Simulation summary

Q: What does PBEsol give for amorphous Ru45Al30N25 (melt-quenched) (remark: its elements have begun to separate, so it may depend on the cell's size; not fully relaxed; a learned potential made the glass)?
A: The typical nearest N–N distance is 2.75 Å, the typical distance from N to its nearest Al neighbor is 1.88 Å, the typical distance from N to its nearest Ru neighbor is 2.07 Å, the typical nearest Al–Al distance is 2.74 Å, the typical distance from Al to its nearest Ru neighbor is 2.55 Å and the typical nearest Ru–Ru distance is 2.52 Å.